Compound; Symmetry; System; Functional; Remark; Result
dicesium selenide; -; thin film exposing the (010) face, around 10 angstroms thick, outermost cesium swapped out for rubidium; PBEsol; -; "average nearest-neighbor distance ⟨d_NN⟩ 3.406 Å; thickness d from the bottommost to the topmost atom 7.050 Å; separation between a replacement atom and the closest atom in the rest of the thin film 3.377 Å"
ZnIrSr₂(112̄0) slab; R3m, rhombohedral; thickness t = 19.5 Å; r²SCAN; -; "average nearest-neighbor distance ⟨d_NN⟩ 2.779 Å; extent of the slab's atomic coordinates along the surface normal 17.46 Å; smallest interatomic separation 2.415 Å"
NbTa₂HfC₄(112̄0) slab; R3m, rhombohedral; thickness t = 6.3 Å; r²SCAN; -; "average nearest-neighbor distance ⟨d_NN⟩ 2.114 Å; extent of the slab's atomic coordinates along the surface normal 4.771 Å; smallest interatomic separation 2.061 Å"
Tc₂P₃(100) slab; C2/m, monoclinic; thickness t = 15.3 Å; r²SCAN; -; "average nearest-neighbor distance ⟨d_NN⟩ 2.344 Å; extent of the slab's atomic coordinates along the surface normal 13.83 Å; smallest interatomic separation 2.225 Å"
W₃Ta(100) slab; Immm, orthorhombic; thickness t = 9.5 Å; r²SCAN; -; "average nearest-neighbor distance ⟨d_NN⟩ 2.638 Å; extent of the slab's atomic coordinates along the surface normal 8.085 Å; smallest interatomic separation 2.476 Å"
Zn₃ScMg(001) slab; Cmcm, orthorhombic; thickness t = 4.3 Å; r²SCAN; -; "average nearest-neighbor distance ⟨d_NN⟩ 2.682 Å; extent of the slab's atomic coordinates along the surface normal 3.118 Å; smallest interatomic separation 2.575 Å"
BiIn₄(001) slab; C2/m, monoclinic; thickness t = 16.5 Å; PBEsol; -; "average nearest-neighbor distance ⟨d_NN⟩ 3.180 Å; extent of the slab's atomic coordinates along the surface normal 15.57 Å; smallest interatomic separation 3.137 Å"
Pt₃Ru; -; thin film exposing the (110) face, thickness ≈ 10 Å, indexed as {100} in the underlying cubic cell, Pd substituted for the outermost Pt; PBEsol; -; "average nearest-neighbor distance ⟨d_NN⟩ 2.631 Å; thickness d from the bottommost to the topmost atom 7.694 Å; separation between a replacement atom and the closest atom in the rest of the thin film 2.633 Å"
TaZr₃Se₈; R3̄m, rhombohedral; 2D slab, 1L; r²SCAN+D3(BJ); -; "average nearest-neighbor distance ⟨d_NN⟩ 2.638 Å; thickness d from the bottommost to the topmost atom 3.217 Å; a 7.419 Å"
Mg2Zn3S4Se; Imm2; (100) surface, 7.8 Å film; HSE06; -; "average nearest-neighbor distance ⟨d_NN⟩ 2.335 Å; extent of the slab's atomic coordinates along the surface normal 6.442 Å; smallest interatomic separation 2.286 Å"
PaCl4; -; (001) film, about 8 Å thick, with F for the outermost Cl; PBEsol; -; "average nearest-neighbor distance ⟨d_NN⟩ 2.496 Å; thickness d from the bottommost to the topmost atom 6.183 Å; separation between a replacement atom and the closest atom in the rest of the thin film 2.285 Å"
HfNiGe2; P4/nmm; (100) surface, 7.6 Å film; PBEsol; -; "average nearest-neighbor distance ⟨d_NN⟩ 2.486 Å; extent of the slab's atomic coordinates along the surface normal 6.059 Å; smallest interatomic separation 2.295 Å"
Zn₃Sr(100) slab; Pmmn, orthorhombic; thickness t = 10.7 Å; r²SCAN; -; "average nearest-neighbor distance ⟨d_NN⟩ 2.716 Å; extent of the slab's atomic coordinates along the surface normal 8.910 Å; smallest interatomic separation 2.478 Å"
TiPt2Zn2; C2/m; (110) surface, 9.8 Å film; r²SCAN; -; "average nearest-neighbor distance ⟨d_NN⟩ 2.570 Å; extent of the slab's atomic coordinates along the surface normal 8.864 Å; smallest interatomic separation 2.502 Å"
SnZrHf(100) slab; P4/nmm, tetragonal; thickness t = 10.2 Å; r²SCAN; -; "average nearest-neighbor distance ⟨d_NN⟩ 2.954 Å; extent of the slab's atomic coordinates along the surface normal 8.553 Å; smallest interatomic separation 2.872 Å"
Ti₆C₅(110) slab; C2/m, monoclinic; thickness t = 4.4 Å; r²SCAN; -; "average nearest-neighbor distance ⟨d_NN⟩ 1.997 Å; extent of the slab's atomic coordinates along the surface normal 3.386 Å; smallest interatomic separation 1.956 Å"
CoMn₅(101̄0) slab; P6̄2m, hexagonal; thickness t = 3.7 Å; PBEsol; doubtful; "average nearest-neighbor distance ⟨d_NN⟩ 2.287 Å; extent of the slab's atomic coordinates along the surface normal 2.272 Å; smallest interatomic separation 2.259 Å"
Nb8Ru; -; (101) film, about 9 Å thick ({310} on the underlying cubic axes), with Hf for the outermost Nb; PBEsol; -; "average nearest-neighbor distance ⟨d_NN⟩ 2.713 Å; thickness d from the bottommost to the topmost atom 8.229 Å; separation between a replacement atom and the closest atom in the rest of the thin film 2.643 Å"
Cr3Fe; R-3m; (0001) surface, 4.8 Å film; PBEsol; -; "average nearest-neighbor distance ⟨d_NN⟩ 2.214 Å; extent of the slab's atomic coordinates along the surface normal 3.559 Å; smallest interatomic separation 2.124 Å"
Zr2NiSi2; C2/m; (010) surface, 5.8 Å film; r²SCAN; -; "average nearest-neighbor distance ⟨d_NN⟩ 2.457 Å; extent of the slab's atomic coordinates along the surface normal 4.137 Å; smallest interatomic separation 2.183 Å"
Pt₂IrNb₃(110) slab; P4/mmm, tetragonal; thickness t = 4.0 Å; r²SCAN; -; "average nearest-neighbor distance ⟨d_NN⟩ 2.659 Å; extent of the slab's atomic coordinates along the surface normal 1.932 Å; smallest interatomic separation 2.639 Å"
Mn₂Ti₃Hf(101) slab; P4/mmm, tetragonal; thickness t = 5.7 Å; PBEsol; doubtful; "average nearest-neighbor distance ⟨d_NN⟩ 2.525 Å; extent of the slab's atomic coordinates along the surface normal 4.498 Å; smallest interatomic separation 2.383 Å"
TiCoAgAl; P4mm; (110) surface, 16.1 Å film; r²SCAN; -; "average nearest-neighbor distance ⟨d_NN⟩ 2.512 Å; extent of the slab's atomic coordinates along the surface normal 14.32 Å; smallest interatomic separation 2.312 Å"
Pt4Sn; I4/m; (100) surface, 9.4 Å film; r²SCAN; -; "average nearest-neighbor distance ⟨d_NN⟩ 2.700 Å; extent of the slab's atomic coordinates along the surface normal 8.153 Å; smallest interatomic separation 2.669 Å"
Pt3Pd2Ga; C2/m; (010) surface, 8.4 Å film; r²SCAN; -; "average nearest-neighbor distance ⟨d_NN⟩ 2.642 Å; extent of the slab's atomic coordinates along the surface normal 7.230 Å; smallest interatomic separation 2.608 Å"
TiAg; -; (101) film, about 14 Å thick, with Cd for the outermost Ag; PBEsol; -; "average nearest-neighbor distance ⟨d_NN⟩ 2.799 Å; thickness d from the bottommost to the topmost atom 12.97 Å; separation between a replacement atom and the closest atom in the rest of the thin film 2.880 Å"
FeRuLa₂Si₄(010) slab; Amm2, orthorhombic; thickness t = 10.5 Å; PBEsol; -; "average nearest-neighbor distance ⟨d_NN⟩ 2.502 Å; extent of the slab's atomic coordinates along the surface normal 8.810 Å; smallest interatomic separation 2.262 Å"
Ir2Co2NiAl5; -; (110) film, about 8 Å thick ({101} on the underlying tetragonal axes), with Si for the outermost Al; PBEsol; -; "average nearest-neighbor distance ⟨d_NN⟩ 2.383 Å; thickness d from the bottommost to the topmost atom 7.058 Å; separation between a replacement atom and the closest atom in the rest of the thin film 2.178 Å"
WNb₂ZrN₄(112̄0) slab; P3m1, trigonal; thickness t = 5.9 Å; r²SCAN; -; "average nearest-neighbor distance ⟨d_NN⟩ 2.059 Å; extent of the slab's atomic coordinates along the surface normal 4.649 Å; smallest interatomic separation 1.987 Å"
CuPtSc(100) slab; I4mm, tetragonal; thickness t = 5.0 Å; r²SCAN; -; "average nearest-neighbor distance ⟨d_NN⟩ 2.666 Å; extent of the slab's atomic coordinates along the surface normal 3.282 Å; smallest interatomic separation 2.604 Å"
Hf₂CSe MAX phase(112̄0) slab; -; thickness t = 8.5 Å; r²SCAN; -; "average nearest-neighbor distance ⟨d_NN⟩ 2.344 Å; extent of the slab's atomic coordinates along the surface normal 7.567 Å; smallest interatomic separation 2.172 Å"
AuSb(110) slab; Fm3̄m, cubic; thickness t = 6.0 Å; r²SCAN; -; "average nearest-neighbor distance ⟨d_NN⟩ 2.756 Å; extent of the slab's atomic coordinates along the surface normal 3.842 Å; smallest interatomic separation 2.727 Å"